Calculated properties

V_O near the a-ZrO2/a-Al2O3 interface, a-ZrO2 side, 4.1 Å from interface 2, site with 3 Zr nearest neighbors
functional: r2SCAN
remark: one site in one model; the glass itself may hold the carrier; not converged with the cell's size; a lower structure may be missing; the same calculation in HSE06 missed its lab check
transition level above valence band of amorphous ZrO2 (+2/0): 3.51 eV